[MACE-MPA-0 (machine-learned potential)] AlGa3N3P (space group P3m1): V/N = 13.3 Å³ per atom
[SOGGA] VNbSc2O7 (space group Cm): V/N = 13.2 Å³ per atom
[HISS+SOC] Al4As2PSb (space group I-4): V/N = 23.5 Å³ per atom
[TM] Al2In4AsSb5 (space group P3m1), (0001)-plane biaxial strain: +1%: V/N = 31.9 Å³ per atom
[r2SCAN meta-GGA] AgPS (space group Pnma), (001)-plane biaxial strain: -2.4%: V/N = 20.3 Å³ per atom
[r2SCAN meta-GGA] TiTa2Ge2Si4 (space group C222): V/N = 14.8 Å³ per atom
[PET-OMat-S (machine-learned potential)] Ti6Mo2CuNi3 (space group I4mm): V/N = 14.5 Å³ per atom
[DFT (PBEsol)] Zn2HgBeMg2TeS5 (space group P1): V/N = 21.5 Å³ per atom